rutile TaO2 (P42/mnm): calculated and measured properties

Density: calculated: GGA-PBE 9.839 g/cm³; HSE 10.09 g/cm³; GGA-PBEsol 10.1 g/cm³; r²SCAN+rVV10 10.12 g/cm³; optB86b-vdW 9.98 g/cm³; r²SCAN 10.06 g/cm³; LDA 10.26 g/cm³ | experiment: 10 g/cm³ (tetragonal, 298 K); 9950 kg/m³, or 9.95 g/cm³
Lattice constant c: calculated: r²SCAN 2.852 Å; LDA 2.842 Å; GGA-PBEsol 2.851 Å; GGA-PBE 2.879 Å | experiment: 3.065 Å (tetragonal)
Lattice constant a: calculated: LDA 4.915 Å; GGA-PBEsol 4.957 Å; r²SCAN 4.968 Å; GGA-PBE 4.997 Å | experiment: 4.71 Å (δ, tP6)